First-principles data

When Ga on Hf's site near the interface of amorphous HfO2 on amorphous In3GaZn2O8 (1.2 Å into the amorphous HfO2 from interface 2, at a site bonded to 6 O) is calculated with TASK (remark: one site in one model; a metastable level in HSE06; involves a charge at which the stack's own anions bond to each other; the same calculation in HSE06 missed its lab check), the +1/0 trap level above the valence band edge of amorphous In$_3$GaZn$_2$O$_8$ is 0.67 eV.
When interstitial oxygen near the interface between amorphous Al$_2$O$_3$ and the underlying amorphous In$_3$GaZn$_2$O$_8$ (2.2 Å into the amorphous Al2O3 from interface 1, bonded to 1 Al + 1 In + 1 O at charge +2, bonded to 2 Al + 1 In at charge -2) is calculated with HISS (remark: one site in one model; the same calculation in HSE06 missed its lab check), the +1/0 trap level above the valence band edge of amorphous In$_3$GaZn$_2$O$_8$ is 1.62 eV.